Simulation summary

DFT-PBEsol predicts that a (100) slab of V3Rh7 intermetallic (~13 Å thick ({110} of the parent cubic lattice), outermost Rh replaced by Co) (remark: doubtful) has a net magnetic moment μ of 0.08 μB per atom.

optB88-vdW predicts that tin substituting for zinc (5-fold site) in CaZn2Al2 intermetallic (space group P4/nmm) (5% Sn doping) has a D(E) averaged from about 0.4 eV below to about 0.4 eV above EF of 0.335 states/eV per atom.

DFT-PBEsol gives a neutral arsenic monovacancy in Ca2AsH (space group Cmcm) (32-atom supercell, referenced to the pure elements) a ΔEf of 3.86 eV.

DFT-HSE06 gives hafnium zirconium nitride (Hf2ZrN) (space group Pnna) (remark: doubtful: it includes the strain energy of another functional's geometry) a heat of formation of -1.01 eV atom⁻¹.